Relaxed structures from a DFT study of these cases:
- an O vacancy with added H and F near the interface of amorphous HfO2 on amorphous InGaZnO4
- an O vacancy near the interface of amorphous HfO2 on amorphous InGaZnO4

They can include metastable forms and reference structures, such as a clean host or a free molecule. Learned potentials proposed many of the starting structures, and made any amorphous part.

A periodic cell (FGa20HHf40In20O159Zn20, charge +2), relaxed in r2SCAN:
261
Lattice="11 0 0 0 11 0 0 0 26.3517" pbc="T T T"
O 7.945 1.007 0.034
O 6.096 8.346 0.088
In 1.739 9.239 0.296
O 4.421 5.675 0.442
O 5.195 0.07 0.522
Ga 0.828 4.277 0.733
O 3.478 8.214 0.705
O 10.332 5.514 0.861
In 9.603 2.049 0.96
Zn 5.246 2.017 1.058
O 0.216 7.887 1.132
O 7.643 9.749 1.506
Zn 6.986 7.436 1.595
O 7.189 5.368 1.651
In 4.868 9.537 1.869
In 9.704 9.509 1.887
O 0.753 10.238 1.874
In 1.895 0.993 1.958
O 0.712 2.773 1.985
O 1.836 5.319 1.974
Zn 7.282 0.563 2.062
O 3.656 2.124 2.23
Ga 8.989 5.457 2.248
In 3.653 6.556 2.244
O 8.795 7.415 2.285
O 6.648 2.383 2.39
Ga 0.674 6.729 2.505
O 9.281 0.75 2.648
O 9.22 3.606 2.671
O 5.389 7.708 2.783
Zn 2.959 3.74 2.931
Zn 6.211 4.188 2.926
O 3.215 10.403 2.864
O 2.006 7.792 3.139
O 5.864 10.829 3.41
O 4.512 4.866 3.466
O 10.457 5.891 3.635
Ga 1.616 9.577 3.607
Zn 4.247 0.901 3.745
In 0.106 3.811 3.806
Zn 8.13 2.434 3.9
O 10.36 9.253 3.944
O 1.227 0.611 4.098
O 7.672 5.979 4.51
In 9.138 7.579 4.524
In 10.195 0.357 4.605
O 1.994 4.014 4.595
In 5.811 7.209 4.772
Ga 6.851 10.387 4.872
O 6.744 3.295 5.037
O 3.697 6.841 4.957
O 7.321 8.66 4.99
O 8.168 0.713 5.223
O 10.201 2.623 5.215
O 3.735 1.738 5.392
O 2.068 9.433 5.455
In 3.659 4.827 5.557
Ga 7.267 4.827 5.895
In 2.019 0.642 6.098
Zn 5.404 2.19 6.093
Ga 3.023 8.025 6.15
O 5.979 0.118 6.34
O 5.654 5.634 6.329
O 9.942 7.526 6.469
O 10.97 10.753 6.49
O 4.775 8.514 6.72
Zn 0.408 8.81 6.768
Ga 10.635 3.076 6.954
Ga 7.719 1.019 7.091
O 0.074 4.787 7.447
O 8.338 4.927 7.394
O 1.84 7.452 7.418
Ga 4.879 10.183 7.497
O 0.998 1.945 7.618
O 3.29 4.502 7.573
Ga 9.767 6.124 7.593
O 6.446 2.289 7.719
Zn 5.591 7.01 7.721
O 3.144 10.766 7.717
O 9.177 2.205 7.767
O 8.45 10.62 8.039
Zn 1.748 5.628 8.076
In 10.39 0.414 8.414
O 7.216 7.328 8.691
O 0.603 9.582 8.829
In 7.802 3.504 8.919
O 5.742 10.475 9.073
Zn 2.016 2.334 9.176
Ga 4.224 4.583 9.236
O 4.507 6.496 9.232
O 10.238 6.717 9.332
In 7.551 9.255 9.272
Ga 2.373 10.062 9.269
Zn 5.479 1.452 9.486
O 3.92 2.749 9.607
O 6.105 4.539 9.994
Ga 10.889 8.378 10.049
O 3.639 8.971 10.022
O 2.402 5.46 10.08
O 2.153 0.538 10.299
O 7.172 2.014 10.297
O 10.104 0.969 10.367
In 6.313 6.658 10.538
Ga 3.151 7.2 10.505
O 8.976 4.028 10.641
O 9.275 9.096 10.598
Ga 9.599 5.755 10.785
O 1.295 2.85 10.943
O 1.386 7.957 11.05
O 6.47 8.807 11.099
Ga 4.918 9.902 11.121
O 5.013 0.731 11.342
In 8.364 0.746 11.372
Zn 0.642 0.624 11.531
In 3.354 1.916 11.623
Ga 1.684 4.513 11.572
O 8.161 6.511 11.63
Zn 6.846 3.43 11.674
O 0.001 5.318 11.903
O 4.53 6.801 11.854
O 3.391 3.988 12.239
In 9.952 3.303 12.455
In 8.566 8.528 12.529
O 0.26 9.978 12.562
O 4.243 9.478 12.828
O 7.973 2.26 12.934
Ga 4.427 5.306 12.862
Ga 1.066 8.374 12.927
O 7.878 10.554 12.95
O 10.756 1.532 13.094
O 6.186 4.592 13.108
O 2.544 1.103 13.361
O 2.032 6.744 13.384
O 10.38 7.566 13.377
Zn 5.582 8.409 13.545
O 0.979 3.937 13.655
Zn 7.732 5.887 13.652
O 7.249 7.707 13.889
O 9.296 4.713 13.952
Zn 10.298 10.77 13.962
Hf 0.228 5.835 14.11
Zn 3.271 10.437 14.141
Hf 7.253 0.977 14.493
Hf 1.296 2.144 14.518
O 5.467 2.15 14.709
O 4.279 5.513 14.727
O 1.888 8.908 14.732
Hf 5.663 4.121 15.199
Hf 3.046 7.204 15.2
O 8.86 10.934 15.276
O 4.78 8.263 15.4
O 0.569 0.357 15.569
O 10.514 2.651 15.584
O 1.652 5.817 15.724
O 6.029 10.811 15.656
O 7.22 5.242 15.814
O 2.684 2.696 15.905
O 7.934 2.35 16.016
Hf 9.301 4.222 16.023
O 10.193 6.017 15.952
O 3.279 10.846 16.058
Hf 4.545 1.331 16.515
Hf 9.778 1.074 16.582
Hf 1.388 9.793 16.696
O 7.663 8.083 16.833
Hf 5.933 9.097 16.804
O 5.344 3.424 17.01
O 2.551 7.824 17.134
O 10.943 8.254 17.118
O 0.133 4.178 17.422
Hf 0.71 6.365 17.427
Hf 2.067 3.292 17.736
Hf 7.084 6.272 17.74
O 10.509 10.628 17.825
O 8.478 4.428 17.851
O 5.359 7.263 17.867
O 6.038 1.123 17.956
Hf 9.197 8.771 18.108
O 3.415 1.823 18.243
Hf 7.041 2.866 18.151
O 9.127 1.941 18.354
O 2.275 10.139 18.402
O 2.266 5.156 18.525
O 8.007 10.329 18.523
O 5.115 9.717 18.586
O 0.908 2.124 18.834
F 6.261 4.779 18.956
Hf 3.552 8.287 18.968
O 8.368 7.077 19.061
Hf 10.256 3.669 19.257
O 10.742 5.892 19.276
O 1.561 7.76 19.596
Hf 9.74 0.323 19.718
Hf 6.298 0.106 19.831
Hf 2.695 0.641 19.757
H 4.602 3.653 19.918
O 10.013 9.047 19.954
O 6.979 2.348 20.08
O 3.847 6.769 20.312
O 8.781 4.546 20.387
Hf 1.636 5.832 20.392
O 4.613 0.994 20.51
O 0.648 0.076 20.64
O 3.154 9.659 20.62
O 9.877 2.11 20.745
O 4.332 3.82 20.824
O 0.636 4.033 20.776
O 8.136 0.064 20.944
Hf 9.354 6.436 20.853
Hf 0.797 9.046 21.065
O 2.4 1.929 21.387
O 6.024 9.716 21.471
Hf 7.612 3.479 21.682
O 0.186 6.962 21.7
O 8.057 7.673 21.796
Hf 0.519 2.2 21.887
Hf 4.518 5.646 21.908
O 6.512 5.179 22.055
O 2.429 5.716 22.224
Hf 4.216 2.2 22.334
Hf 4.191 9.269 22.39
Hf 7.992 9.614 22.368
O 2.116 8.603 22.619
O 10.152 9.457 22.565
O 6.244 2.356 22.831
O 8.931 5.41 22.753
O 4.078 0.175 22.932
O 5.024 7.37 22.974
O 8.796 2.756 23.179
O 4.155 4.134 23.266
O 0.671 0.733 23.46
Hf 7.292 6.617 23.485
Hf 1.494 6.916 23.54
O 0.461 3.316 23.555
O 8.548 10.992 23.992
O 7.26 8.643 24.053
O 3.289 2.03 24.346
Hf 9.704 4.305 24.323
Hf 10.451 10.336 24.384
Hf 7.415 1.871 24.517
O 6.147 0.247 24.6
O 0.057 5.943 24.601
O 3.982 9.23 24.579
O 2.959 6.309 24.744
O 5.874 5.801 24.789
O 0.63 8.548 24.923
Hf 4.152 0.213 25.003
Hf 1.217 1.974 25.029
O 8.496 6.281 25.149
Hf 3.966 4.277 25.251
Hf 4.599 7.371 25.372
O 8.164 3.573 25.462
O 5.52 3.053 25.799
Hf 7.317 9.945 25.773
O 10.822 0.698 25.92
O 10.702 3.242 25.93
Hf 10.128 7.19 25.891
O 9.307 9.162 25.883
O 2.229 3.626 26.041
O 2.394 0.317 26.177
Zn 6.803 4.751 26.211

A periodic cell (FGa20HHf40In20O159Zn20), relaxed in r2SCAN:
261
Lattice="11 0 0 0 11 0 0 0 26.3517" pbc="T T T"
O 7.942 1.112 0.011
O 6.083 8.434 0.104
In 1.715 9.327 0.299
O 5.177 0.13 0.487
O 4.381 5.775 0.454
Ga 0.791 4.357 0.717
O 3.454 8.302 0.714
O 10.291 5.586 0.839
Zn 5.243 2.087 1.044
In 9.603 2.126 0.977
O 0.204 7.96 1.116
O 7.629 9.851 1.496
Zn 6.963 7.509 1.618
O 7.168 5.448 1.653
O 0.675 2.833 1.948
In 4.857 9.62 1.877
In 9.682 9.586 1.907
O 0.724 10.318 1.856
In 1.871 1.062 1.969
O 1.809 5.39 1.951
Zn 7.287 0.646 2.095
O 3.641 2.18 2.203
O 8.787 7.501 2.249
O 6.659 2.453 2.34
Ga 8.966 5.532 2.25
In 3.638 6.619 2.309
Ga 0.657 6.8 2.492
O 9.283 0.812 2.656
O 9.21 3.676 2.66
O 5.372 7.79 2.798
Zn 2.951 3.803 2.908
O 3.19 10.466 2.852
Zn 6.229 4.234 2.95
O 1.986 7.862 3.127
O 4.509 4.902 3.425
O 5.845 10.903 3.402
O 10.438 5.964 3.618
Ga 1.592 9.64 3.621
Zn 4.219 0.967 3.747
In 0.089 3.871 3.812
Zn 8.164 2.487 3.922
O 10.37 9.297 3.942
O 1.218 0.638 4.107
O 7.672 6.019 4.478
In 9.138 7.627 4.538
In 10.19 0.391 4.642
O 1.984 4.053 4.566
In 5.795 7.251 4.793
O 3.666 6.818 4.928
Ga 6.834 10.427 4.859
O 6.735 3.337 4.994
O 7.322 8.704 4.962
O 8.155 0.74 5.221
O 10.178 2.651 5.203
O 3.712 1.781 5.399
O 2.066 9.444 5.458
In 3.683 4.788 5.563
Ga 7.279 4.858 5.869
In 2.021 0.654 6.125
Zn 5.398 2.224 6.087
Ga 3 8.005 6.127
O 5.962 0.119 6.338
O 5.66 5.653 6.315
O 9.935 7.554 6.485
O 10.971 10.77 6.523
O 4.773 8.477 6.69
Zn 0.406 8.829 6.802
Ga 10.628 3.082 6.955
Ga 7.731 1.014 7.096
O 0.092 4.797 7.405
O 8.353 4.92 7.367
O 1.847 7.457 7.436
Ga 4.883 10.146 7.476
O 0.99 1.955 7.641
O 3.295 4.498 7.597
Ga 9.776 6.121 7.581
O 6.451 2.284 7.697
Zn 5.565 6.985 7.744
O 3.153 10.737 7.723
O 9.186 2.196 7.776
Zn 1.758 5.618 8.078
O 8.463 10.619 8.059
In 10.394 0.433 8.473
O 7.224 7.274 8.691
In 7.788 3.51 8.905
O 0.602 9.566 8.859
O 5.744 10.396 9.068
Zn 2.015 2.283 9.202
Ga 4.203 4.527 9.273
O 4.522 6.449 9.272
O 10.29 6.674 9.329
In 7.592 9.198 9.264
Ga 2.392 9.999 9.261
Zn 5.501 1.391 9.419
O 3.93 2.663 9.579
O 3.652 8.9 10.017
O 6.083 4.475 10.053
O 2.434 5.369 10.147
Ga 10.92 8.329 10.063
O 7.171 1.982 10.246
O 2.183 0.463 10.316
O 10.072 0.963 10.463
O 9.061 3.966 10.547
In 6.357 6.581 10.54
Ga 3.172 7.132 10.541
O 9.302 9.021 10.631
Ga 9.669 5.681 10.764
O 1.319 2.732 11.009
O 1.41 7.879 11.075
O 6.516 8.743 11.129
Ga 4.95 9.836 11.081
In 8.224 0.561 11.285
O 5.133 0.658 11.344
Zn 0.646 0.578 11.546
In 3.434 1.799 11.578
O 8.21 6.39 11.633
Zn 6.739 3.28 11.688
Ga 1.731 4.392 11.655
O 0.014 5.194 11.93
O 4.579 6.728 11.91
O 3.507 3.866 12.196
In 9.862 3.15 12.35
In 8.569 8.388 12.54
O 0.368 9.951 12.603
O 4.258 9.389 12.771
O 7.931 2.105 12.853
Ga 4.506 5.185 12.863
Ga 1.085 8.303 12.941
O 8.145 10.459 13.044
O 10.745 1.514 13.242
O 6.232 4.476 13.17
O 2.671 0.982 13.335
O 2.039 6.67 13.422
O 10.416 7.476 13.384
Zn 5.537 8.173 13.405
O 1.192 3.9 13.628
Zn 7.804 5.731 13.656
O 7.228 7.545 13.869
Zn 10.19 10.649 13.881
O 9.384 4.537 13.995
Hf 0.232 5.705 14.095
Zn 3.332 10.3 14.132
Hf 1.399 2.066 14.393
Hf 7.449 0.913 14.561
O 4.284 5.445 14.713
O 1.911 8.821 14.762
O 5.676 2.156 14.908
Hf 3.039 7.085 15.208
Hf 5.687 4.128 15.328
O 4.75 8.179 15.296
O 8.976 10.796 15.41
O 0.704 0.285 15.551
O 8.428 2.295 15.7
O 6.124 10.783 15.7
O 2.837 2.475 15.831
O 7.298 5.178 15.835
O 1.663 5.679 15.789
O 0.076 2.733 15.937
O 10.207 5.963 15.915
O 3.414 10.695 16.059
Hf 9.312 4.141 16.16
Hf 4.585 1.262 16.456
Hf 10.009 1.067 16.557
Hf 5.893 8.998 16.709
Hf 1.42 9.729 16.66
O 7.642 8.048 16.834
O 5.105 3.723 17.14
O 10.886 8.252 17.056
O 2.512 7.761 17.159
Hf 1.796 3.146 17.439
Hf 0.615 6.398 17.386
O 0.081 4.311 17.644
Hf 7.088 6.194 17.782
O 5.291 7.213 17.796
O 10.533 10.562 17.849
O 8.529 4.609 17.923
O 5.871 1.262 18.027
Hf 9.159 8.807 18.087
O 9.407 1.989 18.276
O 3.462 2.088 18.291
O 2.355 10.165 18.348
H 3.233 5.39 18.395
O 2.319 5.068 18.46
O 5.204 9.679 18.545
O 8.026 10.407 18.52
O 1.038 1.833 18.647
Hf 3.555 8.345 18.951
Hf 5.266 2.975 19.096
O 8.27 7.155 19.08
F 6.14 4.981 19.186
Hf 9.993 3.79 19.299
O 10.726 6.08 19.305
Hf 9.755 0.453 19.633
O 1.574 7.869 19.637
Hf 6.378 0.104 19.734
Hf 2.624 0.712 19.681
O 9.975 8.916 19.968
O 6.934 2.43 20.126
O 3.727 6.657 20.156
O 4.639 1.195 20.367
Hf 1.567 5.927 20.425
O 8.723 4.746 20.496
O 0.621 0.103 20.592
O 0.639 4.069 20.644
O 3.242 9.743 20.58
O 9.85 2.208 20.736
O 4.392 3.816 20.762
O 8.178 0.131 20.896
Hf 9.322 6.665 20.855
Hf 0.735 9.108 21.077
O 2.37 1.965 21.351
O 6.022 9.866 21.434
Hf 7.542 3.551 21.68
O 0.193 7.03 21.736
Hf 4.487 5.64 21.826
O 7.966 7.816 21.795
Hf 0.501 2.325 21.869
O 6.48 5.244 22.109
O 2.4 5.803 22.221
Hf 4.178 2.309 22.334
Hf 4.196 9.352 22.366
Hf 7.954 9.752 22.373
O 2.11 8.704 22.592
O 10.119 9.525 22.561
O 8.931 5.631 22.805
O 5 7.436 22.797
O 4.095 0.273 22.887
O 6.194 2.454 22.86
O 8.766 2.878 23.16
O 4.11 4.227 23.268
O 0.622 0.846 23.429
O 0.444 3.444 23.513
Hf 7.237 6.734 23.476
Hf 1.482 7.031 23.559
O 8.531 0.105 23.969
O 7.178 8.768 24.046
O 3.242 2.1 24.308
Hf 9.67 4.434 24.305
Hf 10.422 10.43 24.382
Hf 7.39 1.989 24.527
O 6.13 0.36 24.589
O 0.038 6.055 24.611
O 3.987 9.309 24.551
O 2.946 6.415 24.736
O 5.815 5.93 24.788
O 0.614 8.653 24.908
Hf 4.131 0.299 24.974
Hf 1.19 2.063 25.011
O 8.428 6.413 25.182
Hf 3.948 4.395 25.263
O 8.118 3.713 25.423
Hf 4.564 7.477 25.431
O 5.487 3.149 25.782
Hf 7.281 10.052 25.778
O 10.81 0.779 25.899
O 10.667 3.323 25.892
Hf 10.083 7.286 25.898
O 9.275 9.263 25.851
O 2.199 3.725 26.007
O 2.375 0.402 26.143
Zn 6.787 4.89 26.204

A periodic cell (FGa20HHf40In20O159Zn20, charge +2), relaxed in r2SCAN:
261
Lattice="11 0 0 0 11 0 0 0 26.3517" pbc="T T T"
O 7.944 1.111 0.034
O 6.073 8.45 0.128
In 1.708 9.34 0.295
O 5.183 0.146 0.512
O 4.381 5.789 0.475
Ga 0.808 4.357 0.72
O 3.443 8.312 0.724
O 10.33 5.613 0.882
Zn 5.236 2.095 1.041
In 9.616 2.121 0.965
O 0.177 7.99 1.131
O 7.65 9.838 1.51
O 7.175 5.445 1.65
Zn 6.966 7.507 1.613
In 4.857 9.615 1.871
In 9.69 9.578 1.908
O 0.73 10.326 1.882
In 1.888 1.063 1.961
O 0.691 2.835 1.966
O 1.816 5.382 1.976
Zn 7.275 0.643 2.063
O 3.647 2.186 2.226
Ga 8.97 5.528 2.256
In 3.624 6.635 2.299
O 8.772 7.486 2.308
O 6.633 2.447 2.381
Ga 0.635 6.791 2.476
O 9.267 0.846 2.677
O 9.211 3.679 2.667
O 5.369 7.783 2.806
Zn 2.945 3.814 2.9
Zn 6.204 4.245 2.899
O 3.2 10.468 2.868
O 1.965 7.852 3.132
O 5.858 10.893 3.409
O 4.51 4.899 3.459
O 10.444 5.954 3.642
Ga 1.601 9.637 3.611
Zn 4.239 0.97 3.742
In 0.092 3.87 3.806
Zn 8.139 2.473 3.889
O 10.348 9.305 3.956
O 1.227 0.646 4.12
O 7.663 6.003 4.514
In 9.129 7.619 4.538
In 10.196 0.4 4.629
O 1.987 4.037 4.578
In 5.797 7.225 4.783
O 3.67 6.831 4.925
Ga 6.845 10.408 4.856
O 6.756 3.295 5.043
O 7.308 8.682 4.993
O 8.169 0.71 5.242
O 10.194 2.655 5.208
O 3.735 1.773 5.41
O 2.065 9.444 5.456
In 3.657 4.812 5.556
Ga 7.266 4.834 5.888
In 2.032 0.644 6.113
Zn 5.424 2.184 6.089
Ga 2.999 8.011 6.124
O 5.972 0.101 6.34
O 5.64 5.628 6.316
O 9.924 7.535 6.487
O 10.972 10.757 6.511
O 4.767 8.467 6.701
Zn 0.4 8.811 6.781
Ga 10.636 3.07 6.955
Ga 7.736 0.99 7.101
O 0.081 4.781 7.434
O 8.344 4.904 7.385
O 1.837 7.436 7.41
Ga 4.884 10.136 7.475
O 1.004 1.942 7.62
O 3.292 4.496 7.579
Ga 9.767 6.109 7.588
O 6.461 2.258 7.714
Zn 5.553 6.968 7.739
O 3.154 10.726 7.712
O 9.195 2.176 7.77
Zn 1.753 5.612 8.089
O 8.461 10.607 8.082
In 10.408 0.405 8.444
O 7.21 7.258 8.68
O 0.604 9.545 8.837
In 7.807 3.473 8.915
O 5.751 10.39 9.056
Zn 2.02 2.275 9.185
In 7.574 9.178 9.249
Ga 4.206 4.52 9.261
O 4.522 6.427 9.267
O 10.264 6.682 9.33
Ga 2.388 9.991 9.254
Zn 5.511 1.385 9.437
O 3.937 2.668 9.56
O 6.105 4.459 10.025
O 3.651 8.889 9.995
O 2.416 5.378 10.121
Ga 10.906 8.338 10.062
O 2.175 0.463 10.287
O 7.197 1.943 10.256
O 10.122 0.938 10.412
In 6.348 6.575 10.542
Ga 3.165 7.128 10.537
O 9.038 3.964 10.572
O 9.284 9.042 10.604
Ga 9.648 5.685 10.767
O 1.339 2.744 10.977
O 1.4 7.886 11.058
O 6.507 8.747 11.097
Ga 4.94 9.832 11.076
In 8.331 0.621 11.322
O 5.09 0.658 11.313
Zn 0.67 0.583 11.554
In 3.416 1.819 11.571
Ga 1.718 4.403 11.643
O 8.197 6.413 11.621
Zn 6.78 3.305 11.683
O 0.002 5.202 11.916
O 4.571 6.728 11.887
O 3.494 3.887 12.178
In 9.88 3.208 12.414
In 8.572 8.412 12.532
O 0.319 9.931 12.563
O 4.25 9.391 12.761
O 7.957 2.142 12.854
Ga 4.498 5.196 12.865
Ga 1.079 8.304 12.936
O 8.09 10.474 12.997
O 6.229 4.5 13.147
O 10.741 1.509 13.195
O 2.635 0.974 13.301
O 2.034 6.666 13.402
O 10.403 7.478 13.365
Zn 5.537 8.208 13.429
O 1.144 3.89 13.608
Zn 7.786 5.76 13.696
O 7.229 7.578 13.859
Zn 10.252 10.647 13.926
O 9.369 4.572 14.003
Hf 0.228 5.721 14.107
Zn 3.328 10.308 14.129
Hf 1.389 2.061 14.401
Hf 7.435 0.917 14.552
O 4.283 5.456 14.706
O 1.9 8.826 14.735
O 5.664 2.162 14.885
Hf 3.035 7.099 15.202
Hf 5.682 4.13 15.326
O 4.745 8.195 15.297
O 8.964 10.799 15.374
O 0.675 0.273 15.513
O 8.409 2.299 15.696
O 6.116 10.79 15.691
O 2.822 2.483 15.817
O 7.293 5.186 15.829
O 1.655 5.695 15.775
O 0.056 2.723 15.926
O 10.202 5.967 15.921
O 3.392 10.715 16.045
Hf 9.304 4.146 16.175
Hf 4.585 1.27 16.451
Hf 9.982 1.069 16.554
Hf 5.897 9.004 16.719
Hf 1.412 9.732 16.665
O 7.641 8.049 16.836
O 5.098 3.71 17.127
O 2.508 7.775 17.144
O 10.886 8.252 17.054
Hf 1.792 3.144 17.443
Hf 0.617 6.401 17.393
O 0.078 4.308 17.637
Hf 7.086 6.2 17.791
O 5.285 7.221 17.794
O 10.539 10.566 17.831
O 8.522 4.615 17.93
O 5.869 1.261 18.021
Hf 9.16 8.805 18.091
O 9.405 1.995 18.27
O 3.459 2.089 18.285
O 2.353 10.165 18.345
H 3.234 5.387 18.386
O 2.317 5.07 18.453
O 5.202 9.684 18.546
O 8.031 10.412 18.508
O 1.035 1.83 18.647
Hf 3.557 8.342 18.951
Hf 5.261 2.971 19.093
O 8.269 7.158 19.087
F 6.133 4.975 19.178
Hf 9.995 3.795 19.306
O 10.726 6.073 19.307
Hf 9.764 0.453 19.629
O 1.575 7.861 19.624
Hf 6.383 0.109 19.734
Hf 2.627 0.711 19.682
O 9.983 8.924 19.966
O 6.931 2.417 20.122
O 3.73 6.657 20.161
O 4.637 1.193 20.364
Hf 1.571 5.923 20.428
O 8.728 4.746 20.515
O 0.626 0.106 20.597
O 0.644 4.065 20.648
O 3.235 9.738 20.581
O 9.856 2.205 20.729
O 4.409 3.813 20.773
O 8.186 0.127 20.892
Hf 9.324 6.669 20.862
Hf 0.749 9.106 21.07
O 2.376 1.965 21.353
O 6.024 9.871 21.437
Hf 7.528 3.546 21.672
O 0.201 7.032 21.735
Hf 4.492 5.641 21.831
O 7.962 7.82 21.799
Hf 0.505 2.317 21.864
O 6.486 5.247 22.12
O 2.405 5.798 22.226
Hf 4.181 2.309 22.338
Hf 4.198 9.354 22.367
Hf 7.955 9.754 22.371
O 2.114 8.703 22.597
O 10.12 9.525 22.568
O 8.942 5.657 22.826
O 5 7.438 22.815
O 4.102 0.274 22.896
O 6.199 2.447 22.874
O 8.771 2.884 23.143
O 4.116 4.226 23.277
O 0.632 0.844 23.438
O 0.448 3.435 23.519
Hf 7.241 6.738 23.481
Hf 1.49 7.028 23.555
O 8.537 0.116 23.977
O 7.185 8.771 24.059
O 3.247 2.098 24.321
Hf 9.685 4.423 24.286
Hf 10.431 10.432 24.374
Hf 7.409 1.978 24.517
O 6.137 0.359 24.61
O 0.046 6.049 24.619
O 3.986 9.314 24.562
O 5.815 5.936 24.802
O 2.948 6.417 24.751
O 0.621 8.653 24.914
Hf 4.14 0.301 24.978
Hf 1.201 2.069 25.011
O 8.424 6.415 25.218
Hf 3.958 4.404 25.27
O 8.146 3.693 25.425
Hf 4.562 7.483 25.427
O 5.496 3.171 25.808
Hf 7.294 10.044 25.78
O 10.82 0.786 25.912
O 10.68 3.339 25.908
Hf 10.091 7.286 25.888
O 9.285 9.266 25.856
O 2.217 3.72 26.027
O 2.386 0.402 26.168
Zn 6.821 4.893 26.182
